DFT results

[DFT-HSE06] monoclinic HfO₂ (P2₁/c), Hg_{Hf} defect, charge -3, spin 1/2, about C1 symmetry, nucleus: Hf with 7 O at 2.06 to 2.21 Å, 3.89 Å from the atom with the most spin (remark: this charge is never the stable one): net spin within the atom's Voronoi cell = 0.011 electrons, d-orbital spin population in the atom's PAW sphere = 0.010 electrons
[PBE0-D3(BJ)/SMD//B3LYP-D4] aqueous-phase Si–O bond scission in the SiO₂ cluster model Si(OSiH₃)(OH)₂-OH by HO₂⁻ without O–O cleavage in the anion, 3 additional explicit water molecules, 1 M etchant, associative mechanism (remark: this method missed its lab check): overall free-energy barrier ΔG‡ (25 °C, largest climb from the reactants or any earlier minimum) = 76.2 kJ/mol, log10 of the Eyring rate constant per bond (s⁻¹) at 25 °C and 1 M etchant = -0.6
[TASK on r2SCAN geometries] MgZnO₂ (Pmc2₁) with 3.12% Ce on the Zn site, 6.6×10²⁰ Ce atoms/cm³, atomically ordered alloy, neutral dopants on a regular lattice, r2SCAN cell of the dopant-free crystal, SOC off (remark: not checked against measurements): CBM weight on Ce = 6.1 %, CB edge exchange splitting (minority spin minus majority spin) = 0.026 eV
[optB86b-vdW on r2SCAN geometries] hexagonal NbSi₂ (P6₂22), vacancy-mediated Re diffusion, substitutional on the Nb site, paired with V_Nb (remark: not checked against measurements): solute–vacancy binding enthalpy at 0 K (positive when the pair is bound) = 0.34 eV
[rev-vdW-DF2] atomic I coadsorbed with Cp on Ru(0001) (Cp preadsorbed at 1.9 per nm²), periodic surface cell of 1.59 square nanometres: net Bader charge of the adsorbate = -0.23 e, adsorption-induced work function shift Δφ = -0.09 eV, highest harmonic vibrational frequency of the adsorbate = 122 1/cm
[DFT-HSE06] V_O with SH added, near the amorphous Al₂O₃/amorphous InGaZnO₄ interface, distance from interface 1 into the amorphous Al₂O₃: 0.6 Å (remark: one site in one model; a lower structure may be missing; the passivant doesn't stay bonded at the defect; the defect moves or rebonds away from this site; includes a wider rearrangement of the stack; its depth differs with its charge; not checked against measurements): binding energy of SH relative to the isolated radical (Fermi energy at the a-InGaZnO₄ valence-band maximum, positive if favourable) = 4.25 eV
[r2SCAN on HSE06 geometries] bixbyite In₂O₃ (Ia-3), Al_{In}-Mo_{In}, charge +2, spin 1/2, on the In site with 6 O at a mean 2.18 Å and the In site with 6 O at a mean 2.19 Å, about C1 symmetry, nucleus: In with 6 O at 2.15 to 2.42 Å, 3.43 Å from the atom with the most spin: e²Qq/h of ¹¹⁵In = 206 MHz, net spin within the atom's Voronoi cell = 0.002 electrons
[rev-vdW-DF2] the reaction SiBrI3* → SiBrI2* + I* on Mo/Si-terminated tetragonal MoSi2(110) (remark: not checked against measurements): ΔE_r (each adsorbed species calculated separately) = -0.82 eV
[LAK on r2SCAN geometries] amorphous InZnO_x (In/Zn = 2/1), O atom (bonded to 3 In and 1 Zn; 3.88 Å from the defect) at interstitial H (charge -1; as H on metal; nearest metals Zn at 1.6 Å, Zn at 1.7 Å, In at 2.9 Å, In at 3.3 Å and Zn at 3.6 Å) (remark: such values missed their lab check; a learned potential made the glass; usually not the lowest form at this charge; includes a lasting rearrangement of the glass): ¹⁷O quadrupolar coupling constant C_Q = 1.61 MHz
[rev-vdW-DF2] reaction Ti(CH3)2Cp2(g) + 16 H2(g) → Ti(s) + 12 CH4(g) (remark: this method missed its lab check, putting depositions too far uphill): ΔE_el for the reaction = -11.45 eV, reaction free energy ΔG(T = 200 °C, p_i = 1 bar for each gas) = -6.86 eV, reaction free energy ΔG(T = 300 °C, p_i = 1 bar for each gas) = -6.40 eV, reaction free energy ΔG(T = 400 °C, p_i = 1 bar for each gas) = -5.89 eV
[r2SCAN with a full core hole] amorphous In-Ga-Zn oxide (In:Ga:Zn = 5:1:6), O atom (of a hydroxyl; neighbours In at 2.12 Å (which has 5 O), In at 2.14 Å (5 O), In at 2.63 Å (6 O); H at 0.991 Å; 0.99 Å from the defect) at interstitial H (charge +1; as a hydroxyl; nearest metals Ga at 2.6 Å, In at 2.7 Å, In at 2.8 Å, In at 2.9 Å and Zn at 3.3 Å), 1 eV broadening, energy scale calibrated to ZnO's measured peak (remark: not checked against measurements; a learned potential made the glass): absolute height of the 1st of 3 peaks in the oxygen K-edge absorption spectrum = 0.78 Mb, X-ray absorption cross-section σ at the 2nd of 3 O K-edge peaks = 1.48 Mb, O K-edge XAS peak height (absolute cross section, 3rd of 3 peaks) = 0.36 Mb
[rev-vdW-DF2] hydroxylated MgO(111), with 13.1 bridging OH per nm², band of the O-H stretch of OH bonded to three Mg (9 modes per cell) at the reacting site before the step O-H* + Hf(NMe2)4 → O-Hf(NMe2)3* + HNMe2, 0.9 nm² cell (remark: not checked against measurements): infrared intensity per cell for polarization perpendicular to the surface = 13 km/mol